First-principles data

bare (10-10)-oriented GaN surface, ordered monolayer of the thiol C11H24OS (R-SH → RS* + H*, R = 11-hydroxyundecyl, H* on a surface anion) / rev-vdW-DF2 (remark: not checked against measurements; a small difference, which magnifies errors) / grafting energy per additional molecule between grafting densities of 2.43 and 3.04 nm⁻² (negative = favourable) -3.9 eV / grafting energy per additional molecule between grafting densities of 3.04 and 4.06 nm⁻² (negative = favourable) -3.8 eV
bare WC(0001), ending in W, ordered monolayer of the thiol C8H18S (R-SH → RS* + ½ H2, R = octyl) / r2SCAN+rVV10 on rev-vdW-DF2 geometries (remark: not checked against measurements; a small difference, which magnifies errors) / grafting energy per additional molecule between grafting densities of 3.90 and 4.55 nm⁻² (negative = favourable) -2.6 eV / grafting energy per additional molecule between grafting densities of 4.55 and 5.47 nm⁻² (negative = favourable) -0.9 eV